Computed values

Ru3Pt5 [P4/mmm, No. 123] / r2SCAN / interband ε2 (3 eV): 16 / interband ε2 (5 eV): 5.3
Ba2SnN2 [Cmce, No. 64] / r2SCAN / interband ε2 (0.5 eV): 10 / interband ε2 (0.75 eV): 2.0 / interband ε2 (1 eV): 1.3 / interband ε2 (1.25 eV): 1.6 / interband ε2 (1.5 eV): 1.8 / interband ε2 (2 eV): 3.3
KCo2S2 [I4/mmm, No. 139] / r2SCAN / interband ε2 (0.5 eV): 0.05 / interband ε2 (0.75 eV): 0.72 / interband ε2 (1 eV): 3.5 / interband ε2 (1.25 eV): 7.4 / interband ε2 (1.5 eV): 5.1 / interband ε2 (2 eV): 3.1
BaAu2Al3 [Cmcm, No. 63] / r2SCAN / interband ε2 (0.5 eV): 38 / interband ε2 (0.75 eV): 22 / interband ε2 (1 eV): 27 / interband ε2 (1.25 eV): 33 / interband ε2 (1.5 eV): 34 / interband ε2 (2 eV): 28
Hf3Ni2PtZn3 [P-62m] / r2SCAN / interband ε2 (0.5 eV): 91 / interband ε2 (0.75 eV): 48 / interband ε2 (1 eV): 25 / interband ε2 (1.25 eV): 18 / interband ε2 (1.5 eV): 18 / interband ε2 (2 eV): 19
MnFe3 [Fm-3m] / r2SCAN / interband ε2 (0.5 eV): 87 / interband ε2 (0.75 eV): 37 / interband ε2 (1 eV): 17 / interband ε2 (1.25 eV): 13 / interband ε2 (1.5 eV): 12 / interband ε2 (2 eV): 13
Y4Mg3Cd [P4/mmm] / r2SCAN / interband ε2 (3 eV): 9.9 / interband ε2 (5 eV): 6.0
V6IrAl [Pm-3, No. 200] / r2SCAN / interband ε2 (3 eV): 18 / interband ε2 (5 eV): 11